Simulation summary

Fe4Cr3TiS8 [P-3m1] by SevenNet-l3i5 (machine-learned potential) (remark: not the ground state; doubtful: it relaxed to a cell whose proportions differ from the given one's by over 8%) → Hill-averaged shear modulus GH 62.88 GPa, Young's modulus (Voigt–Reuss–Hill average) 163.4 GPa, elastic stiffness coefficient c11 165.2 GPa, elastic stiffness coefficient c12 79.33 GPa, elastic stiffness coefficient c13 136.2 GPa, elastic stiffness coefficient c33 322.8 GPa
GeS2 [Ibam], biaxially strained by -2.4% in the (001) plane by DFT-r2SCAN → calculated largest eigenvalue gap in the neighborhood of the Fermi level 1.748 eV, calculated HOMO-LUMO gap 1.748 eV [measured: unstrained GeS2 (amorphous, glass): optical gap 3.2 eV (approximate)]